Relaxed structures from a DFT study of these cases:
- cleavage on the (210) plane of NiAl (Pm-3m)
- the (210) surface of NiAl (Pm-3m); cut between atomic planes 0.64 Å apart, with Ni outermost on one side and Al on the other

They can include metastable forms, forms that only their symmetry keeps from distorting, and reference structures, such as a clean host or a free molecule. Many lattices were held, and may come from another functional. Learned potentials proposed many of the starting structures, and made any amorphous part.

A slab (12 Al and 12 Ni atoms), relaxed in r2SCAN with the first 6 atoms held:
24
Lattice="2.8604 0 0 0 6.3961 0 0 0 27.2" pbc="T T F"
Ni 0 0 12.007
Al 1.43 4.477 12.646
Ni 0 2.558 13.286
Al 1.43 0.64 13.925
Ni 0 5.117 14.565
Al 1.43 3.198 15.205
Al 1.418 4.328 6.315
Ni 2.847 2.575 7.016
Al 1.419 0.667 7.431
Ni 2.848 5.169 8.111
Al 1.421 3.205 8.849
Ni 2.851 1.245 9.44
Al 1.424 5.744 10.069
Ni 2.856 3.832 10.758
Al 1.427 1.906 11.357
Ni 0.002 1.299 15.838
Al 1.434 5.773 16.477
Ni 0.004 3.864 17.105
Al 1.437 1.935 17.78
Ni 0.007 0.021 18.362
Al 1.438 4.453 19.046
Ni 0.011 2.534 19.645
Al 1.44 0.651 20.369
Ni 0.011 5.141 20.785
